| compound | case | functional | remark | solute segregation energy, referenced to a substitutional site in bulk Al (negative values favour segregation) [eV] |
|---|---|---|---|---|
| Cd at the Σ7 (321)[-111] symmetric tilt grain boundary in fcc Al | substituting for Al 2.1 Å from the boundary plane, one solute atom per 1.19 nm² | r2SCAN | this method missed its lab check | -0.28 |